Calculated properties

r²SCAN+D4 gives Y2Bi2Te3 (R-3m, No. 166) a K0 of 22 GPa.

r²SCAN+rVV10 gives ZnBe3Te4 (P-43m) (temperature: 300) a lattice thermal conductivity along the most conductive direction at 300 K (BTE, r2SCAN) of 26.07 W/mK, a mean κ_lat at 300 K with no phonon–isotope scattering (r2SCAN phonon BTE) of 29.65 W/mK, a four-phonon contribution to the total scattering rate of heat-carrying phonons at 300 K (BTE, r2SCAN) of 8.7 %, a phonon mean-free-path at a normalised accumulated thermal conductivity of 0.5 at 300 K (Peierls–Boltzmann equation, r²SCAN) of 150.9 nm, an aa component of the lattice thermal conductivity tensor at 300 K (BTE with r2SCAN force constants) of 26.07 W/mK and a lattice thermal conductivity along the b axis at 300 K (BTE, r2SCAN) of 26.07 W/mK.

HSE06 gives Cu3TaTe4 (Fmm2, No. 42) a theoretical direct band gap of 1.97 eV.

r2SCAN predicts that Pr2ZnSb4 (P-4m2, No. 115) (remark: 4f moments left out) has a magnetic moment per atom of 0.0 Bohr magnetons per atom.

r2SCAN predicts that Cr (Im-3m, No. 229) (spin polarization neglected) has a volumetric mass density of 7.63 g/cc, a cohesion energy of 3.23 eV per atom and an electronic density of states at the Fermi level N(EF) of 0.585 per eV per atom. Experimentally, Cr (Im-3m) has a cohesive energy of 4.11 eV per atom (sublimation energy). Experimentally, Cr (bcc, Im-3m) has a density of 7.2 g/cm³ (293 K).

r2SCAN gives Y4InN3(0001) surface (P63/mmc, No. 194) a surface energy σ of 1.5 J m⁻².

r2SCAN predicts that Sc4SiSe3 (I4/mmm) has a volumetric mass density of 4.52 g/cc, an energy relative to competing phases of 2 meV atom⁻¹, a cohesion energy of 5.16 eV per atom and an electronic density of states at the Fermi level N(EF) of 0.41 per eV per atom.

r²SCAN+U predicts that Zn2W3O8 (P63mc, No. 186) (temperature: 300, grain: 50) has a phonon thermal conductivity in the c direction at 300 K from the BTE with r2SCAN+U force constants of 6.86 W/mK and a r2SCAN+U lattice thermal conductivity at 300 K for a grain size of 50 nm, normalized to the bulk value of 39 %.

AMSET (on r²SCAN's bands) gives MgSn2O5 (Cmc21, No. 36) (wavelength: 266, thickness: 1000, diameter: 30, bias: 2, gap: HSE06, bands: semilocal, shift: 0.6) (remark: with an input set by hand) an electron mobility in the photodiode of 161.2 cm2/V·s and a hole drift mobility in the photodiode of 12.9 cm2/V·s.

r2SCAN gives PbHfGeO5 (P-1, No. 2) (temperature: 300) a lattice thermal conductivity along the most conductive direction at 300 K (r2SCAN) of 2.33 W/mK, a mean κ_lat at 300 K with no phonon–isotope scattering (r2SCAN phonon BTE) of 1.97 W/mK, a four-phonon contribution to the total scattering rate of heat-carrying phonons at 300 K (BTE, r2SCAN) of 12.9 %, a phonon mean-free-path at a normalised accumulated thermal conductivity of 0.5 at 300 K (Peierls–Boltzmann equation, r²SCAN) of 3.9 nm, an aa component of the lattice thermal conductivity tensor at 300 K (BTE with r2SCAN force constants) of 1.89 W/mK and a lattice thermal conductivity along the b axis at 300 K (BTE, r2SCAN) of 1.88 W/mK.

r2SCAN predicts that CsClF2 (R-3m) has a theoretical band gap Eg of 4.0 eV.

r2SCAN gives the (310) surface of MgCd2S3 (Cmc21) a surface energy σ of 0.5 J m⁻².

r2SCAN predicts that CaRhIn2 (Cmcm, No. 63) has a mean interband contribution to Im ε between 800 and 2500 nm of 29.0, an average C_abs/V of a small sphere in water (λ = 700–1350 nm) of 5.6 μm² per μm³ and an average C_abs/V of a small sphere in water (λ = 400–700 nm) of 21.9 μm² per μm³.

PBE0 gives Cs2Rb3KTa2O8 (R3, No. 146) a volume per atom of 24 Å³ per atom.

r2SCAN predicts that Na7Cr4O8 (P-3m1) has a smallest unscreened plasma frequency for any polarisation direction of 0.05 eV, a plasma frequency maximized over polarization directions of 4.02 eV, a Drude plasma frequency for E ∥ a of 4.02 eV, an ωp,b of 4.02 eV, a c-axis plasma frequency of 0.05 eV and an rms Fermi velocity of 9.70 10⁵ m/s.

a calculation of effective masses (r²SCAN on HSE06's structure, without spin-orbit coupling) gives Ga(SeO4)F (C2/c, No. 15) an abs(Ec↑ − Ec↓) of 0.00 eV, an energy of the next band above the CBM at the same k-point, relative to the CBM of 1.59 eV, a minimum splitting between the top two valence bands near the VBM of 0.18 eV, a smallest principal effective mass of holes of 2.19 m_e, a mh* along the heaviest direction of 6.69 m_e and an abs(Ev↑ − Ev↓) of 0.00 eV.